With r2SCAN+rVV10, we obtain for COS (R3m) (+1% biaxial strain in the (10-10) plane) a mean electron mass of 1.58 m_e.

With GGA-PBEsol, we obtain for F6InSb (C2/m) (remark: doubtful) a mean electron mass of 0.55 m_e.

Calculations on BrClCsNaO8 (R3m) with r²SCAN yield a mean electron mass of 0.98 m_e.

Calculations on AlLaO5Ti (C2/c) with r²SCAN (remark: doubtful) yield a mean electron mass of 3.75 m_e.

With HSE, we obtain for B-O5Ta2 (ε = -4.5% along [100], all other strain components zero) a mean electron mass of 1.21 m_e.

With rev-vdW-DF2, we obtain for GeILaZn (R-3m) a mean electron mass of 0.55 m_e.

With r²SCAN, we obtain for alpha-NiMoO4 (C2/m) (+1.6% biaxial strain in the (001) plane) (remark: doubtful) a mean electron mass of 1.87 m_e.

With r²SCAN, we obtain for Ga3SbSe4Te2 (Cm) (ε_[100] = -0.8%, uniaxial) a mean electron mass of 0.57 m_e.

With rev-vdW-DF2, we obtain for C12H6N2O2S2 (P21/c) (pressurized to 2 GPa) (remark: doubtful) a mean electron mass of 2.21 m_e.

Calculations on CdCs4Ge2Zn (C2/m) (+3% biaxial strain parallel to (001)) with r²SCAN yield a mean electron mass of 0.53 m_e.

Calculations on moganite (O2Si) (C2/c) (ε_[100] = +3%, uniaxial) with GGA-PBEsol yield a mean electron mass of 0.51 m_e. When O2Si (amorphous) is measured, the electron mass is 0.5 m_e (film, tunnelling effective mass, thermally grown thin oxide, Fowler-Nordheim tunnelling).

Calculations on Sc2MoO6 (I-42m) with PBEsol+SOC yield a mean electron mass of 2.46 m_e.

With r²SCAN, we obtain for BiLaO3 (P-3m1) a mean electron mass of 0.86 m_e.

With r²SCAN, we obtain for Fe4SSb4Se3 (P1) (remark: doubtful) a mean electron mass of 3.74 m_e.

Calculations on BrClFH3Pb (Pnma) (pressurized to 1 GPa) with rVV10 yield a mean electron mass of 1.02 m_e.

Calculations on SnCl3F3Si (C2/m) with r2SCAN+D3(BJ) yield a mean electron mass of 0.94 m_e.